## the reaction Ru(dmpd)2(g) + 3 HCHO(g) → Ru(s) + 2 CH3CCH(g) + 4 C2H2(g) + 3 CO(g) + 6 H2(g), dmpd: 2,4-dimethylpentadienyl
optB88-vdW//rev-vdW-DF2 results
remark: this method missed its lab check, putting depositions too far uphill
electronic reaction energy: 14.41 eV
reaction free energy with each gas at 1 bar (200 °C): 4.86 eV
reaction free energy with each gas at 1 bar (300 °C): 3.21 eV
reaction free energy with each gas at 1 bar (400 °C): 1.55 eV